According to transition-state theory on RPBE, isolated Cu(ads) at step B (triangular microfacet) of Ni(111) (remark: the same calculation in r2SCAN+rVV10 missed its lab check on barriers) has a per-path rate constant for hopping along the foot of the step at 25 °C of 8.3e+06 s⁻¹, a per-path rate constant for hopping along the foot of the step at 100 °C of 1e+08 s⁻¹, a per-path rate constant for hopping along the foot of the step at 250 °C of 1.7e+09 s⁻¹ and a per-path rate constant for hopping along the foot of the step at 400 °C of 8.4e+09 s⁻¹.